Calculated properties

ZnMgO₂ in Pmc2₁, no. 26, B(O) defect, ordered alloy, 2a site coordinated by 2 Mg and 2 Zn at an average distance of 1.98 Å; HSE06 hybrid DFT (remark: a charge may not be stable; the host's gap may be too narrow); (+3/+2) CTL above the VBM 2.74 eV; (+3/+2) CTL below the CBM 1.13 eV; (+2/+1) CTL above the VBM 2.83 eV; (+2/+1) CTL below the CBM 1.04 eV
ZnMgSe₂ in P4̄m2, no. 115, Moᵢ defect, ordered phase of the alloy; DD-RSH-CAM (remark: a lower state may be missing; less sure for a partly filled d or f shell; this method missed its lab check); acceptor ionization energy (0/-1) 3.42 eV; (0/-1) CTL below the CBM 0.33 eV
HfZrO₄ (hafnium zirconate) in Pc, no. 7, Si(Hf) defect, overall spin moment 0 μB when the defect charge is 0, 1 μB when it is -1, metastable arrangement when it is 0; r2SCAN meta-GGA (remark: this method missed its lab check); acceptor ionization energy (0/-1) 4.02 eV; (0/-1) CTL below the CBM 0.44 eV
rutile (titania), Re(Ti) defect, overall spin moment 2 μB when the defect charge is +1, 3 μB when it is 0, metastable arrangement when it is +1; DD-r2SCAN (remark: depends on the cell's size); (+1/0) CTL above the VBM 2.31 eV; donor ionization energy (+1/0) 1.16 eV
cubic yttrium(III) oxide in Ia3̄, no. 206, Si(Y)–Oᵢ pair, minimum-energy configuration at every charge state; HSE06 hybrid DFT (remark: not checked against measurements); (+1/-1) CTL above the VBM 1.81 eV; rate of change with pressure of ET − EV for the (+1/-1) level 23 meV/GPa; pressure coefficient of the depth of the (+1/-1) charge transition level below the conduction band edge 6 meV/GPa
AlIn₃As₄ in P4̄3m, no. 215, Pt(Al) defect, ordered phase of the alloy; HSE06 hybrid DFT (remark: spin-orbit coupling matters here, and is left out; less sure for a partly filled d or f shell; a charge may not be stable; a lower state may be missing); (+2/+1) CTL above the VBM 0.01 eV; (+2/+1) CTL below the CBM 1.02 eV
B-niobia, Ni(Nb) defect; r2SCAN with HSE06 band edges (remark: less sure for a partly filled d or f shell; a charge may not be stable; the host's gap is unsure; this method missed its lab check); (-1/-2) CTL above the VBM 1.79 eV; (-1/-2) CTL below the CBM 2.27 eV; (-2/-3) CTL above the VBM 1.97 eV; (-2/-3) CTL below the CBM 2.09 eV
α-Al2O3 in R-3c, La on Al's site next to La on Al's site, in its lowest form at each charge; r2SCAN meta-GGA (remark: not checked against measurements); acceptor ionization energy (0/-1) 7.15 eV; rate of change with pressure of ET − EV for the (0/-1) level 21 meV/GPa; pressure coefficient of the depth of the (0/-1) charge transition level below the conduction band edge 29 meV/GPa
diamond cubic elemental silicon, N(Si)–Niᵢ pair, overall spin moment 0 μB when the defect charge is +1, 1 μB when it is 0, metastable arrangement when it is 0; HSE06 hybrid DFT; (+1/0) CTL above the VBM 0.39 eV; donor ionization energy (+1/0) 0.75 eV
stibnite Sb2S3 in Pnma, interstitial W; HSE06 hybrid DFT (remark: a lower state may be missing; spin-orbit coupling matters here, and is left out; less sure for a partly filled d or f shell; a charge may not be stable; this method missed its lab check); (-2/-4) CTL above the VBM 1.56 eV; (-2/-4) CTL below the CBM 0.28 eV
baddeleyite (zirconium oxide), Pt(Zr) defect, overall spin moment 1 μB when the defect charge is -3, 0 μB when it is -4, metastable arrangement when it is -4; HSE06 hybrid DFT (remark: one charge is never the lowest (negative U); it has rearranged away from the named sites); (-3/-4) CTL above the VBM 4.56 eV; (-3/-4) CTL below the CBM 0.73 eV
alpha-quartz SiO2 in P3221, Ge on Si's site next to interstitial H, net spin 0 μB at charge +1 and 1 μB at charge 0; HISS (remark: it has rearranged away from the named sites; one charge is never the lowest (negative U); this method missed its lab check); (+1/0) CTL above the VBM 5.80 eV; donor ionization energy (+1/0) 3.17 eV
rhombohedral bismuth triselenide in R3̄m, no. 166, substitutional vanadium on the bismuth site; HSE06 hybrid DFT (remark: spin-orbit coupling matters here, and is left out; less sure for a partly filled d or f shell; this method missed its lab check); acceptor ionization energy (0/-1) 0.55 eV; (0/-1) CTL below the CBM 0.29 eV
GaAl3P4 in P-43m, interstitial H, an ordered alloy; G₀W₀@r2SCAN + r2SCAN relaxation energies (remark: a lower state may be missing; not converged with the cell's size; not checked against measurements); (+1/-1) CTL above the VBM 1.52 eV
monoclinic hafnium dioxide, Y(Hf)–Hᵢ pair, overall spin moment 1 μB when the defect charge is -1, 0 μB when it is -2, metastable arrangement when it is -1; HISS (remark: one charge is never the lowest (negative U); the pair isn't bound at some charges; this method missed its lab check); (-1/-2) CTL above the VBM 3.42 eV; (-1/-2) CTL below the CBM 3.15 eV
α-germanium monoselenide in Pnma, no. 62, Au(Ge) defect; r2SCAN+rVV10 with HSE06 band edges (remark: spin-orbit coupling matters here, and is left out; less sure for a partly filled d or f shell; may be too deep; only probably shallow; this method missed its lab check); acceptor ionization energy (0/-1) 0.06 eV; (0/-1) CTL below the CBM 1.30 eV
an extra W atom in hydrogenated amorphous silicon, with 10% H, mean over cells' lowest sites; r2SCAN+rVV10 on r2SCAN geometries (remark: not checked against measurements; a learned potential made the glass; charge or spin leaves the guest in some cells; an electronic state is unsure); (+2/+1) CTL above the VBM 0.01 eV
Ge₄SeS₃ in P1̄, no. 2, Fᵢ defect, ordered phase of the alloy; r2SCAN+rVV10 with HSE06 band edges (remark: a lower state may be missing); (+1/-1) CTL above the VBM 0.89 eV; (+1/-1) CTL below the CBM 0.72 eV
wurtzite gallium(III) nitride, As(N)–B(Ga) pair, μ_tot(q = +1) = 1 μB, μ_tot(q = 0) = 0 μB; r2SCAN meta-GGA (remark: this method missed its lab check); (+1/0) CTL above the VBM 0.23 eV; donor ionization energy (+1/0) 2.13 eV
AlGa₃P₄ in P4̄3m, no. 215, Tiᵢ defect, ordered phase of the alloy; G₀W₀@r2SCAN + r2SCAN relaxation energies (remark: a lower state may be missing; less sure for a partly filled d or f shell; a charge may not be stable; an unsure finite-size correction; not converged with the cell's size; not checked against measurements); (+4/+3) CTL above the VBM 0.11 eV
wurtzite aluminium nitride in P6₃mc, no. 186, Be(Al)–Li(Al) pair, minimum-energy configuration at every charge state; DD-r2SCAN (remark: the spin is unsure; not checked against measurements); acceptor ionization energy (0/-1) 1.45 eV; rate of change with pressure of ET − EV for the (0/-1) level -3 meV/GPa; pressure coefficient of the depth of the (0/-1) charge transition level below the conduction band edge 47 meV/GPa
rhombohedral lanthanum aluminum oxide in R3̄c, no. 167, N(O) defect, μ_tot(q = +1) = 2 μB, μ_tot(q = 0) = 1 μB; HSE06 hybrid DFT (remark: one charge is never the lowest (negative U); the spin is unsure); (+1/0) CTL above the VBM 1.26 eV; donor ionization energy (+1/0) 4.20 eV
ferroelectric LiTaO3 in R3c, vanadium (V, which isn't a vacancy) on Li's site; DD-RSH-CAM (remark: less sure for a partly filled d or f shell; this method missed its lab check); (+4/+3) CTL above the VBM 1.97 eV; (+4/+3) CTL below the CBM 4.57 eV; (+3/+2) CTL above the VBM 2.76 eV; (+3/+2) CTL below the CBM 3.78 eV; (+2/+1) CTL above the VBM 4.59 eV; (+2/+1) CTL below the CBM 1.95 eV
cubic gallium(III) arsenide, Os(Ga) defect, minimum-energy configuration at every charge state; r2SCAN meta-GGA (remark: the spin is unsure; one charge would lose its carrier to a band); acceptor ionization energy (0/-1) 1.04 eV; rate of change with pressure of ET − EV for the (0/-1) level 8 meV/GPa; pressure coefficient of the depth of the (0/-1) charge transition level below the conduction band edge 102 meV/GPa
zircon-type hafnium orthosilicate, Si(Hf) defect, μ_tot(q = -1) = 1 μB, μ_tot(q = -2) = 0 μB; HISS (remark: this method missed its lab check); (-1/-2) CTL above the VBM 6.28 eV; (-1/-2) CTL below the CBM 1.93 eV
O_i in amorphous In₂O₃, at a site where it relaxes in charge state 0 to a peroxide ion, with O–In bonds of 2.12 and 2.20 Å on one O and 2.17 and 2.21 Å on the other; HSE06 hybrid DFT (remark: a learned potential made the glass; not checked against measurements, and a related check on crystals missed; one site in one model; includes a lasting rearrangement of the glass); (0/-2) CTL above the VBM 1.38 eV
rhombohedral yttrium oxide fluoride in R3̄m, no. 166, S(F) defect; G₀W₀@r2SCAN + r2SCAN relaxation energies (remark: an unsure finite-size correction; the host's gap may be too narrow; not converged with the cell's size; not checked against measurements); (+5/+3) CTL above the VBM 2.24 eV; (+3/+1) CTL above the VBM 2.26 eV
cassiterite (stannic oxide), Os(Sn) defect, overall spin moment 0 μB when the defect charge is +2, 1 μB when it is +1, metastable arrangement when it is +1; HSE06 hybrid DFT (remark: a lower electronic state was found); (+2/+1) CTL above the VBM 1.16 eV; (+2/+1) CTL below the CBM 1.70 eV
diamond-cubic Ge in Fd-3m, P on Ge's site next to a vacancy of Ge, in its lowest form at each charge; HSE06 hybrid DFT (remark: the spin is unsure); (-1/-2) CTL above the VBM 0.45 eV; rate of change with pressure of ET − EV for the (-1/-2) level -3 meV/GPa; pressure coefficient of the depth of the (-1/-2) charge transition level below the conduction band edge 53 meV/GPa
wurtzite zinc(II) oxide, Sn(Zn)–Hᵢ pair, μ_tot(q = +2) = 1 μB, μ_tot(q = +1) = 0 μB; DD-r2SCAN (remark: one charge is never the lowest (negative U); the pair isn't bound at some charges); (+2/+1) CTL above the VBM 1.36 eV; (+2/+1) CTL below the CBM 1.99 eV
α-quartz germanium oxide, Hf(Ge)–V(O) pair, minimum-energy configuration at every charge state; r2SCAN meta-GGA (remark: the pair may not be bound; its two charges lie on unlike sites or axes; not checked against measurements); (+2/0) CTL above the VBM 2.41 eV; rate of change with pressure of ET − EV for the (+2/0) level -6 meV/GPa; pressure coefficient of the depth of the (+2/0) charge transition level below the conduction band edge 48 meV/GPa
cubic Sc2O3 in Ia-3, interstitial Pd; DD-RSH-CAM (remark: a lower state may be missing; less sure for a partly filled d or f shell; a charge may not be stable; the host's gap may be too wide; this method missed its lab check); (+4/+3) CTL above the VBM 1.73 eV; (+4/+3) CTL below the CBM 5.55 eV; (+3/+2) CTL above the VBM 1.81 eV; (+3/+2) CTL below the CBM 5.47 eV